DFT results

Pt5InP (space group P4/mmm) by LAK → calculated band gap Eg 0.00 eV